formula, symmetry, method, V/N [Å³/atom]
Ca2AuBi, P4/mmm, r²SCAN+rVV10, 26.6
Po₃Br, P1̄, r²SCAN+rVV10, 36.5
Na₆IrO₆(O₂), P1̄, r2SCAN, 12.2
Na₃Mg₂UTe₆, C2/m, r²SCAN+rVV10, 29.4
Na2LiTaS4, P-42m, r²SCAN+rVV10, 35.1
La3Zn2Ge4, C2/m, r2SCAN, 23.0
Fe₆CoGe, R3̄m, r2SCAN, 11.8
PuRhH₅, Immm, r2SCAN, 9.0
MnIr₆Ga₅, Immm, r2SCAN, 13.8
BaPt5Ga3, Cmcm, r2SCAN, 18.9
AgCuGaF₆, C2/c, r²SCAN+U, 13.5
Pb₂ScPaS₆, R3, r²SCAN+rVV10, 25.3
Sr4Zn2In, R-3m, r2SCAN, 34.9
Ba₂Ti₄O₉F₂, C2/m, r2SCAN, 12.7
La₈Rh₅Au, I4̄, r2SCAN, 26.6
CaBr4, P-1, r²SCAN+rVV10, 30.6
Ta6NbW5, Immm, r2SCAN, 17.0
CePd₅Ge₃, Pnma, r2SCAN, 17.1
miassite (Rh₁₇S₁₅), -, r2SCAN, 15.4
Sc₅Mg₄Zr, P4/mmm, r2SCAN, 23.5
YPd₄Pt, C2/m, r2SCAN, 16.5
Cs₂Pu₂Cl₇, Cmmm, r²SCAN+rVV10, 33.0
CrPd₅Bi, P4/mmm, r2SCAN, 17.2
SrBiNbO₆, P3̄1c, r2SCAN, 15.3